According to RPBE//rev-vdW-DF2, the dissociation step *CH$_3$OH → *CH$_3$ + *OH on I/Mo(110) with 6.2 I atoms per nm² already on the surface (1.12 nm² cell) (remark: only an estimate, as no saddle converged; the reactant is unbound in this method, so this means little) has an activation barrier from the adsorbed reactant of 1.08 eV.
At the PBEsol + Landauer transport level, ruthenium substituted for nickel at the (111) twin boundary in MnP-structured NiSi (0.88 solute atoms per nm²) (remark: the same calculation in r2SCAN missed its lab check on pure metals' clean boundaries; may not be converged) shows a specific resistance added to the clean boundary's of 0.070 fΩ m², a specific resistance of 1.54 fΩ m², a mean electron reflection probability of 48.9 % and a Landauer conductance per area of 0.3174 ×10¹⁵ S/m².
According to ωB97M-V/C-PCM//B3LYP-D4, aqueous-phase Si–N bond scission by HF + H$_3$O⁺ in the SiCN model cluster SiF$_3$-N(CH$_3$)$_2$ (3 further explicit waters, etchant at 1 mol/L, its parts already together, associative path) (remark: this method missed its lab check) has a Gibbs energy of the product complex relative to the separated reactants (25 °C) of -115.9 kJ/mol.
According to hybrid DFT (HSE06), the (Nb$_{\mathrm{Hf}}$ + Si$_{\mathrm{Hf}}$) complex in monoclinic hafnium(IV) oxide (charge -2, spin 1/2, about C1 symmetry, nucleus: O with 1 Si at 1.65 Å, 1 Hf at 2.11 Å and 1 Nb at 2.16 Å, 2.16 Å from the atom with the most spin) (remark: may be spin-contaminated) has an isotropic ¹⁷O hyperfine coupling a of 55.8 MHz, an axial ¹⁷O hyperfine coupling b (A∥ = a + 2b) of 11.1 MHz, a quadrupole coupling eQVzz/h of ¹⁷O of -3.28 MHz, a field-gradient asymmetry η of 0.75, a net spin on the atom (in its Voronoi cell) of 0.015 electrons and a net s spin on the atom (in its PAW sphere) of -0.006 electrons.
At the PBE0-D3(BJ)/SMD//B3LYP-D4 with no outer waters level, the aqueous conversion of [Ca(H2SiO4)(H2O)6] (capped octahedral, singlet, ligand bound by 1 O, protonated at O ×2) to [Ca(H3SiO4)(OH)(H2O)5] (pentagonal bipyramidal, singlet, ligand bound by 1 O, protonated at O ×3) (balanced by liquid water; ligand, in any protonation state: silicate) (remark: not checked against measurements) shows a standard Gibbs energy change at 25 °C of 0.8 kJ/mol.
At the LAK on r2SCAN geometries level, a Zn atom (bonded to 5 O; to 4 O without the defect; 3.97 Å from the defect) at an O vacancy with one H 2.4 Å away (charge -1; as H on metal; the missing O was bonded to 3 Ga; the metals nearest to the vacant site are Ga at 1.4 Å, Zn at 2.0 Å, Ga at 2.3 Å, Zn at 3.0 Å and Ga at 3.2 Å) in amorphous oxide with a metal composition of In:Ga:Zn = 1:2:1 (remark: such values missed their lab check; a learned potential made the glass; metals trap two of the electrons, and in HSE06 such forms are almost never as stable as charge +1; the sign means little, as η is near 1) shows a quadrupole coupling C_Q of ⁶⁷Zn of 32.8 MHz.
According to PBEsol on r2SCAN geometries, an extra Ir atom in amorphous AlN (mean over cells' lowest sites) (remark: not checked against measurements; a learned potential made the glass) has a transition level above valence band (+1/0) of 0.81 eV and a transition level above valence band (0/-1) of 1.24 eV.
At the LC-ωPBE-D3(BJ)/SMD//B3LYP-D4 level, the aqueous SiH$_2$(OH)-H + HF$_2$⁻ reaction (Si-H bond broken) (3 further explicit waters, etchant at 1 mol/L, associative path) (remark: this method missed its lab check) shows a Gibbs energy barrier at 25 °C (largest rise from the reactants or any minimum reached first) of 61.4 kJ/mol and a log10 of the Eyring rate per bond in s⁻¹ (25 °C, 1 mol/L of etchant) of 2.0.
According to r2SCAN+rVV10, the band of the O-H stretch of hydrogen-bonded OH bonded to In and Zn (one mode per cell) at the reacting site after the step O-H* + O-AlMe2* → (O)2AlMe* + CH4 (earlier: AlMe3 monomer binds at O-H and loses Me as CH4) on OH-terminated amorphous InGaZnO$_4$ (6.9 OH nm⁻²) (1.2 nm² cell) (remark: not checked against measurements; one small patch, and a learned potential made the glass; noisy force constants; the product may have lower forms) has an infrared intensity (per cell, field normal to the surface) of 8.4 km/mol.
At the ωB97X-D3(BJ) level, the intermediate complex on the reactant side of the transition state for the gas-phase insertion MoCl$_5$ + GeH$_2$ → Mo(GeH$_2$Cl)Cl$_4$ (doublet) shows a Mo-Cl distance (bond that the reaction breaks) of 2.54 Å, a Mo-Cl Mayer bond order (bond that the reaction breaks) of 0.58, a Mo-Ge distance (bond that the reaction forms) of 3.18 Å, a Mo-Ge Mayer bond order (bond that the reaction forms) of 0.25, a Ge-Cl distance (bond that the reaction forms) of 2.31 Å and a Ge-Cl Mayer bond order (bond that the reaction forms) of 0.65.
According to RPBE//rev-vdW-DF2, the reaction CH3CH2OH* → CH2CH2OH* + H* on Ir(111) precovered with 7.8 Cl per nm² (1.03 nm² cell) (remark: not checked against measurements; the layer rearranges into a higher form than its reference, and a lower one may exist; the search may have missed a lower arrangement of the layer) has a reaction energy (each species adsorbed separately) of 1.45 eV.
At the hybrid DFT (HSE06) level, the (Mn$_{\mathrm{Ga}}$ + F$_{\mathrm{i}}$) complex in wurtzite gallium mononitride (charge +1, spin 1, about Cs symmetry, nucleus: Ga with 4 N at 1.92 to 1.97 Å, 3.22 Å from the atom with the most spin, mean of 2 alike) (remark: may be spin-contaminated) shows a quadrupole coupling eQVzz/h of ⁶⁹Ga of 16.6 MHz, a field-gradient asymmetry η of 0.38, a net spin on the atom (in its Voronoi cell) of 0.005 electrons, a net s spin on the atom (in its PAW sphere) of 0.004 electrons, a net p spin on the atom (in its PAW sphere) of 0.004 electrons and a net d spin on the atom (in its PAW sphere) of -0.003 electrons.
At the PBE0-D3(BJ)//ωB97X-D3(BJ) level, the gas-phase protolysis GeCl4 + HBr → GeBrCl3 + HCl shows a reaction enthalpy at 298 K of -7.9 kJ/mol.
At the HSE06 on r2SCAN geometries level, a Ga atom (bonded to 5 O; 2.95 Å from the defect) at an O vacancy with two H 3.9 and 4.1 Å away (charge 0; as two H on metals; the missing O was bonded to 3 Ga; the metals nearest to the vacant site are Ga at 2.1 Å, Ga at 2.1 Å, Ga at 2.8 Å, Ga at 2.9 Å and Ga at 2.9 Å) in amorphous In-Ga oxide (In:Ga = 1:5) (remark: such values missed their lab check; a learned potential made the glass; includes a lasting rearrangement of the glass) shows a quadrupole coupling C_Q of ⁷¹Ga of 11.0 MHz.
According to HSE06 on r2SCAN geometries, an O atom (bonded to 3 In; 2.65 Å from the defect) at an O vacancy with one H 2.7 Å away (charge -1; as H on metal; the missing O was bonded to 4 In; the metals nearest to the vacant site are In at 1.9 Å, In at 2.3 Å, In at 2.6 Å, In at 2.7 Å and In at 2.8 Å) in amorphous oxide with a metal composition of In:Ga:Zn = 3:1:1 (remark: such values missed their lab check; a learned potential made the glass; it may ionize in a larger cell; metals trap two of the electrons, and in HSE06 such forms are almost never as stable as charge +1) has a quadrupole coupling C_Q of ¹⁷O of -5.90 MHz.
According to optB88-vdW//rev-vdW-DF2, MoF$_5$ adsorbed on the Si-terminated (110) face of Mo$_3$Si after preadsorption of 3.0 N(CH$_3$)$_2$ species per nm² (1.35 nm² cell) (remark: the same calculation in rev-vdW-DF2 missed its lab check on clean surfaces; the layer rearranges into a higher form than its reference, and a lower one may exist) has an adsorption energy (negative if bound) of -2.70 eV.
At the r2SCAN-D4//ωB97X-D3(BJ) level, the gas-phase protolysis RuCl2(CO)3 + HI → RuClI(CO)3 + HCl (remark: the same calculation in ωB97M-V missed its lab check on transition metals' reaction enthalpies) shows a reaction enthalpy at 298 K of -30.4 kJ/mol.
According to HISS, a Ge dangling bond backed by two Si and one Ge near the interface of SiO$_2$ on relaxed Si$_{0.5}$Ge$_{0.5}$(001) (0.9 Å into the Si0.5Ge0.5 from interface 1, total charge +1, reaction: Ge-H → bare Ge + H in a nearby bond) (remark: one path at one site in one model; the products have a lower arrangement; the same calculation in HSE06 missed its lab check) has an energy of the final state relative to the neutral passivated site alone and a hole at the valence edge of Si0.5Ge0.5 of 2.14 eV.
According to r2SCAN on HSE06 geometries, the point defect Ti$_{\mathrm{B}}$ in c-boron nitride (charge -1, spin 1, about Td symmetry, nucleus: Ti with 4 N at 1.89 Å, part of the defect and with the most spin) has a net spin on the atom (in its Voronoi cell) of 1.426 electrons.
At the HSE06 on r2SCAN+rVV10 geometries level, h-BN-like bulk AlN (layers kept flat) with 16.7 cat.% Y overall and alternating Y-containing and Y-free basal planes (stress-free, Al40Y8N48 cell) (remark: not checked against measurements) shows a highest filled level relative to the wurtzite phase's (aligned at the anions) of 1.03 eV and a lowest empty level relative to the wurtzite phase's (aligned at the anions) of 0.02 eV.
According to r2SCAN-D4//ωB97X-D3(BJ), the gas-phase protolysis MoO2(acac)2 + HCl → MoO2(acac)Cl + Hacac (Hacac: acetylacetone (enol), acac: acetylacetonate) (remark: the same calculation in ωB97M-V missed its lab check on activation energies) has an activation enthalpy at 298 K (from separated reactants, singlet path) of 34.6 kJ/mol.
According to r2SCAN-D4/SMD//B3LYP-D4 with 12 explicit outer waters, the aqueous acid–base equilibrium [As(C$_4$H$_4$O$_6$)(OH)] ⇌ H⁺ + [As(C$_4$H$_3$O$_6$)(OH)]⁻ (ligand, in any protonation state: L-tartrate) (remark: the same calculation in ωB97M-V/SMD missed its lab check; the method's mean absolute error on like measurements is 2.6 log units) has a pKa at 25 °C of 3.8.
According to ωB97X-D3(BJ), gaseous VEt3(OH)⁺ (singlet, cation of: triethyl(hydroxo)vanadium) has a zero-point energy of 5.647 eV.
At the DFT (r2SCAN) level, 4H-SiC (P63mc) doped with vanadium to 3.0×10²¹ cm⁻³ (6.25% of the silicon sites) (periodic array of neutral dopants, site beside 4 C (quasi-cubic), at the undoped r2SCAN lattice, no spin-orbit coupling) (remark: not checked against measurements) shows a shift on doping of the lowest level into which the conduction band edge splits (minority spin) of -0.079 eV, a spectral weight of the lowest level into which the conduction band edge splits (minority spin) of 76 %, a shift on doping of the second-lowest level into which the conduction band edge splits (minority spin) of 0.323 eV and a spectral weight of the second-lowest level into which the conduction band edge splits (minority spin) of 8 %.
At the RPBE + harmonic transition-state theory on rescaled rev-vdW-DF2 geometries and vibrations level, N out-diffusion at Al-terminated Al$_3$Ta(110) (1.4 N atoms/nm², from its most stable site 2.15 to 5 Å deep to that up to 2.15 Å deep) (remark: not checked against measurements) shows a log10 of the rate constant in s⁻¹ (200 °C) of 2.0, a log10 of the rate constant in s⁻¹ (300 °C) of 3.9 and a log10 of the rate constant in s⁻¹ (400 °C) of 5.3.
At the DFT (r2SCAN) level, InN (P63mc) with O on 1.39% of the N sites (4.5×10²⁰ cm⁻³) (periodic array of neutral dopants, at the undoped r2SCAN lattice, site symmetry 3m) (remark: not checked against measurements) shows a mean nearest-neighbor distance of O of 2.233 Å, a shortest nearest-neighbor distance of O of 2.230 Å, a longest nearest-neighbor distance of O of 2.242 Å, a displacement of O from the lattice site of 0.00 Å and a mean nearest-neighbor distance of the replaced atom in the undoped host of 2.163 Å.
According to rev-vdW-DF2, the reaction CHOH* → CH* + OH* on Hf/N-terminated HfN(100) (remark: this method missed its lab check) has an activation barrier from the adsorbed reactant of 0.31 eV.
According to r2SCAN+rVV10, one NO molecule in amorphous SiO$_2$ containing one OH for every six silicon atoms (simulated as Si$_{36}$O$_{75}$H$_6$) (at one cell's lowest site, centred 3 Å from the nearest atom of the undisturbed glass, closest contact N to O 3.00 Å, at rest) (remark: the glass is a bond-switching model; the search can miss sites where the gas takes an electron or reacts) has a harmonic wavenumber of the guest with the glass held still (highest mode) of 1990 cm-1, a harmonic wavenumber of the guest with the glass held still (2nd highest mode) of 160 cm-1, a harmonic wavenumber of the guest with the glass held still (3rd highest mode) of 130 cm-1, a harmonic wavenumber of the guest with the glass held still (4th highest mode) of 100 cm-1, a harmonic wavenumber of the guest with the glass held still (5th highest mode) of 80 cm-1 and a harmonic wavenumber of the guest with the glass held still (6th highest mode) of 60 cm-1.
At the DFT (r2SCAN) level, an O atom (bonded to 2 In, 1 Ga and 1 Zn; 3.36 Å from the defect) at interstitial H (charge -1; as a hydroxyl; nearest metals In at 2.6 Å, Ga at 2.6 Å, In at 2.7 Å, Ga at 2.8 Å and In at 2.8 Å) in amorphous oxide with a metal composition of In:Ga:Zn = 2:3:1 (remark: not checked against measurements; a learned potential made the glass; metals trap two of the electrons, and in HSE06 such forms are almost never as stable as charge +1; includes a lasting rearrangement of the glass; without the cell's charged background, about 0.2 eV higher per unit of positive charge; with the core hole its sign may differ) shows an initial-state O 1s binding-energy shift (relative to its element's mean in the defect-free film) of -0.01 eV and an initial-state O 1s binding-energy shift (relative to the same atom without the defect) of -0.18 eV.
According to PBE0-D3(BJ) on r2SCAN+rVV10 geometries, the reaction Si-O + CH3OH → Si-OCH3 + H-O of one molecule with one Si-O bond in glassy HfSiO$_4$ (at one 1.62 Å bond picked as typical, with the attacked Si bonded to 4 O, and the leaving O to 2 Si at an angle of 133° to the bond) (remark: the same calculation in r2SCAN+rVV10 missed its lab check on reaction energies; a learned potential made the glass; other bonds change too; the search is unsure in glasses with a metal) has a reaction energy (from the free gas and the empty glass, negative if favourable) of 0.79 eV.
At the transition-state theory on RPBE with PBEsol's prefactor level, a single Ir adatom at a close-packed step of Nb(110) (remark: the same calculation in r2SCAN+rVV10 missed its lab check on barriers; the adatom is metastable, as it's lower once it enters or rearranges the surface; the slab's magnetism may be an artefact) shows a rate per path of hopping on the terrace (25 °C) of 860 s⁻¹, a rate per path of hopping on the terrace (100 °C) of 59000 s⁻¹, a rate per path of hopping on the terrace (250 °C) of 7.3e+06 s⁻¹ and a rate per path of hopping on the terrace (400 °C) of 1e+08 s⁻¹.
At the rev-vdW-DF2 level, a bilayer of GaSe-type GaInTe2 (Te-Ga-In-Te from the bottom) on GaSe-type GaInTe2 (Te-In-Ga-Te from the bottom) in AbbA CbbC stacking (sites lettered from the bottom, anions in capitals) (remark: not checked against measurements; sensitive to the choice of valence shells) shows an energy relative to AbbA BaaB stacking of -14.74 meV per unit cell and an interlayer spacing between the facing atomic planes of 3.223 Å.